Computed values

| Formula | Space group | Theory | Result |
|---|---|---|---|
| C18H20N4NiO6 | P-1 | r2SCAN+rVV10 | electron effective mass for density of states calculations 7.4 m_0; NC (300 K) 5.1e+20 cm⁻³; ΔE to next CB (same spin) 0.01 eV; separation between Ec↑ and Ec↓ 0.05 eV; valence-band hole effective mass 3.2 m_0; mh* (DOS) 4.8 m_0 |
| Ca3MgS4 | P4/mmm | HSE | calculated energy band gap 3.4 eV |
| CsAg2CrCl8 | P-1 | r2SCAN+U+rVV10 | E_form -1.1 eV/atom |
| boron thiophosphate | P222 | r2SCAN+rVV10 | B/G ratio 2.08; P-wave velocity VP 3.97 km s⁻¹; transverse wave speed cT 2.15 km s⁻¹; average sound speed v_avg 2.40 km s⁻¹; Debye temperature θD 258 K; minimum lattice thermal conductivity 0.60 W/(m K) |
| Li2WO6Te | P2_1/c | r2SCAN shifted to the HSE06 gap | nb(589 nm) 2.00; 589 nm refractive index for polarization 49° off the c-axis 2.08; real part of the refractive index at 589 nm with the electric field 15° off the a axis 2.17 |
| Cu7P | Fm-3m | r²SCAN | E_form 0.0 eV/atom |
| ZnAgCuZr | F-43m | r²SCAN | mean atoms-in-molecules (AIM) charge on Zr 1.55 e; mean atoms-in-molecules (AIM) charge on Cu -0.65 e; mean atoms-in-molecules (AIM) charge on Ag -0.86 e; mean atoms-in-molecules (AIM) charge on Zn -0.05 e |
| C22H16N2O2 | P-1 | r2SCAN+rVV10 | modulus of the nitrogen nuclear quadrupole coupling e²Qq/h 3.14 MHz; frequency of the uppermost N NQR line 2.65 MHz |